r²SCAN+rVV10 run on LiTl2HgCl5 (Cmc21) finished: (Vxx − Vyy)/Vzz at the Li site = 0.37, EFG Vzz (Hg) = -13.5 ×10²¹ V/m², (Vxx − Vyy)/Vzz at the Hg site = 0.70
r²SCAN with HSE06 band edges run on monoclinic Y2OS2 (P21/c, #14), substitutional F impurity at the S site, 4e site at (0.18, 0.63, 0.58), most favorable growth conditions for the defect finished: defect formation energy at mid-gap = 0.15 eV
r²SCAN run on rhombohedral AlIr3Pu2 (R-3m, #166) finished: EFG Vzz (Ir) = 29.2 ×10²¹ V/m², (Vxx − Vyy)/Vzz at the Ir site = 0.76, Ir quadrupolar coupling constant CQ (absolute value) = 576 MHz, frequency of the uppermost Ir NQR line = 314 MHz
r²SCAN+rVV10 with HSE06 band edges run on ZnAs (010) (Pbca) with a NdHg (100) (Pm-3m) overlayer (remark: this method failed a lab check: a barrier's change between two metals on one substrate; 4f levels left out) finished: electron Schottky barrier = 0.41 eV, hole Schottky barrier = 0.50 eV
r²SCAN run on monoclinic La5O2NS4 (C2/m, #12) finished: electron polaron effective mass = 2.8 m_0
r²SCAN with HSE06 band edges run on La3ONS2 (C2/m), N on S's site, site 4i at 0.21 0 0.16, in the growth that favours it most finished: formation energy at the VBM for charge state 0 = 2.04 eV, formation energy at the VBM for charge state -1 = 2.97 eV
r²SCAN+rVV10 run on RuAl (111) (Pm-3m) on top of ZrO2 (111) (Fm-3m) finished: interface dipole = 0.19 eV
HSE06+SOC run on hexagonal GaSr6N5 (P63/mcm, #193) finished: intrinsic electrical conductivity divided by the relaxation time at 600 K = 8.9e-05 ×10¹⁸ per Ω m s